In the lab, YNbO4 (M fergusonite (monoclinic), C2/c) shows a highest zone-centre phonon of 832 cm⁻¹ (Raman-active modes only, Raman spectroscopy). At the MACE-MPA-0 (machine-learned potential) level, orthorhombic YNbO4 (Cmmm, #65) (remark: without LO-TO splitting) shows a highest zone-center phonon of 742 cm⁻¹.
At the DFT-PBE level, WC-type MoN (P-6m2) (remark: without LO-TO splitting) shows a highest zone-center phonon of 484 cm⁻¹.
At the DFT-PBE level, trigonal YInN2 (P3m1, #156) (on the lattice of ScInN2) (remark: without LO-TO splitting) shows a highest zone-center phonon of 593 cm⁻¹.
At the DFT-PBEsol level, a sheet of SnS2 (+3% biaxial strain in its plane) (remark: without LO-TO splitting) shows a highest zone-center phonon of 336 cm⁻¹.
At the DFT-PBEsol level, hexagonal ThCu2H2 (P6/mmm, #191) (remark: without LO-TO splitting) shows a highest zone-center phonon of 968 cm⁻¹.
At the PET-MAD-S 1.6 (machine-learned potential) level, NaCl-type SnP (+3% uniaxial strain along [001]) (remark: without LO-TO splitting) shows a highest zone-center phonon of 111 cm⁻¹.
When unstrained RuO2 (rutile, P42/mnm) is measured, the highest zone-centre phonon is 715 cm⁻¹ (B2g, highest of Raman-active modes only, Raman scattering). At the PET-MAD-S 1.6 (machine-learned potential) level, rutile RuO2 (-0.5% uniaxial strain along [001]) (remark: without LO-TO splitting) shows a highest zone-center phonon of 695 cm⁻¹.
According to DFT-r2SCAN, a sheet of WTeSe (remark: without LO-TO splitting) has a highest zone-center phonon of 283 cm⁻¹.